Calculated properties

Q: What does GFN1-xTB (tight binding) give for Al₄AsNP₂ in Pmm2 (ε_[001] = +0.5%, uniaxial)?
A: The energy relative to the unstrained structure is 0.091 meV atom⁻¹ and the applied uniaxial stress (σ > 0 for tension) is 0.295 GPa.

Task: estimate the SevenNet-0 (machine-learned potential) result for KLaO₂ in P6₃/mmc.
Answer: C44 15.30 GPa, Poisson's ratio (Voigt–Reuss–Hill average) 0.313, polycrystalline longitudinal elastic wave velocity vl 4.757 km s⁻¹, shear sound speed (polycrystalline) 2.482 km s⁻¹ and elastic Debye temperature θD 309.7 K

Q: What does PBEsol+DMFT give for Hf₂MoN₃ in Immm?
A: The long-time d-shell moment in the paramagnet (maximum over sites) is 0.223 μB, the largest unscreened (instantaneous) d-shell local moment is 1.619 μB and the quasiparticle mass enhancement is 1.173.

Task: estimate the r2SCAN result for AgAl₃Cu₂ in P4/mmm.
Answer: ΔHf -0.10 eV atom⁻¹

Task: estimate the LDA result for AsIn₆PSb₄ in C2.
Answer: calculated band gap 0.00 eV

Q: What does PET-MAD-S 1.6 (machine-learned potential) give for Ca3GeN3 in R-3?
A: The mean atomic volume is 16.1 Å³ per atom.

Q: What does rev-vdW-DF2 give for AuCuF₆ in R-3?
A: The ΔHf is -1.20 eV atom⁻¹.

Q: What does LDA give for VRu in P4/mmm?
A: The lowest q = 0 optical phonon frequency ν_opt (minus sign if imaginary) is 73.75 cm^-1.

Q: What does GW (G0W0 from r²SCAN) give for Ba2ZrGeO6 in Fm-3m (on the lattice of Ba2ZrSnO6)?
A: The calculated band gap is 4.87 eV.

Q: What does LDA give for NaAgF6 in R-3 (+1% uniaxial strain along [1-100])?
A: The energy relative to the unstrained structure is 0.082 meV atom⁻¹ and the applied uniaxial stress (σ > 0 for tension) is 0.212 GPa.

Task: estimate the mBEEF result for GeSiC2 in P-4m2 (+2% biaxial strain in the (001) plane).
Answer: energy relative to the unstrained structure 13.52 meV atom⁻¹ and avg. in-plane stress (+ = tension) 8.727 GPa

Q: What does r2SCAN give for AlGaIn₂S₄ in Cm ((010)-plane biaxial strain: +1%) (remark: without LO-TO splitting)?
A: The highest phonon wavenumber at q = 0 (without LO–TO splitting) is 459 cm^-1.

Task: estimate the r2SCAN result for NaS₂Sc in R-3m (at the lattice parameters of ScCuS₂) (remark: without LO-TO splitting).
Answer: highest phonon wavenumber at q = 0 (without LO–TO splitting) 565 cm^-1

Q: What does PBEsol give for AsClMg₂ in P4/mmm?
A: The C33 is 152.2 GPa, the C44 is 35.66 GPa, the Poisson's ratio (Voigt–Reuss–Hill average) is 0.240, the polycrystalline longitudinal elastic wave velocity vl is 5.565 km s⁻¹, the shear sound speed (polycrystalline) is 3.255 km s⁻¹ and the elastic Debye temperature θD is 395.7 K.

Q: What does r2SCAN give for Sn3As2Se6 in P-3?
A: The ΔHf is -0.23 eV atom⁻¹.

Q: What does HSE06 give for GaGeO₃ in P-31m (-3.6% [11-20] uniaxial strain, lateral dimensions fixed)?
A: The calculated band gap is 4.37 eV.